Computed values

With DFT (LDA), we obtain for intermetallic MgNi₂Cu₃ in No. 166 (remark: doubtful: it includes the strain energy of another functional's geometry) an energy of formation of -0.01 eV per atom.

Calculations on NbPtGe (niobium platinum germanide) in No. 11 with DFT-r2SCAN yield a volume of 16.1 Å³ per atom.